First-principles data

Q: What does r2SCAN give for Ca2 In2 O5 (C2/c, no. 15)?
A: The E_f is -2.30 eV/atom.

Q: What does PET-MAD-S 1.6 (machine-learned potential) give for C5 Mo1 Si2 Ti2 (R3m, no. 160)?
A: The E_f is -0.13 eV/atom.

Q: What does PBE+D3(BJ) give for Cd1 O4 Sn2 Zn1 (P4mm, no. 99)?
A: The E_f is -1.06 eV/atom.

Task: estimate the PBEsol result for Al2 O8 Sb1 Ta1 (P2, no. 3).
Answer: E_f -2.62 eV/atom